{"compound": "clean AlN(101̄0) with adsorbed MoF₆", "system": "molecular adsorbate, areal density 1.08 nm⁻²", "method": "r2SCAN+rVV10", "remark": "not checked against measurements; the program warned about an electronic state; the gap nearly closes, so it's sensitive to the cell and method; at best metastable, as a reacted form is lower in r2SCAN+rVV10", "adsorption energy E_ads (negative = exothermic) [eV]": -2.84}
{"compound": "tantalum (Ta)", "space_group": "P4₂/mnm, tetragonal", "system": "H interstitial (Hᵢ), 1 bar H₂ atmosphere, in the absence of compound formation", "method": "PBEsol on rescaled r2SCAN geometries", "remark": "beyond the dilute limit, so only a formal value", "log₁₀ c_eq (dissolved H atoms per host atom, T = 100 °C)": 5.2, "log₁₀ c_eq (dissolved H atoms per host atom, T = 400 °C)": 1.1, "log₁₀ c_eq (dissolved H atoms per host atom, T = 800 °C)": -0.7}
{"compound": "ordered Hf₀.₅Zr₀.₅O₂", "space_group": "Pc, monoclinic", "system": "Sc-for-Hf substitution paired with an Y-for-Zr substitution (Sc(Hf)–Y(Zr)), polar orthorhombic phase, Hf and Zr in alternate (001) planes, charge -1, spin 1/2, about C1 symmetry, nucleus: O with 2 Hf at 2.04 to 2.24 Å and 1 Zr at 2.18 Å, 2.45 Å from the atom with the most spin", "method": "HSE06", "remark": "this charge is never the stable one", "p-orbital spin population in the atom's PAW sphere [electrons]": 0.137}
{"compound": "MoCl₄ + H₂O₂ → Mo(OOH)Cl₃ + HCl (gas-phase protonolysis)", "method": "PBE0-D3(BJ)//ωB97X-D3(BJ)", "remark": "the same calculation in ωB97M-V missed its lab check on transition metals' reaction enthalpies", "ΔH of reaction at 298 K [kJ/mol]": 1.6}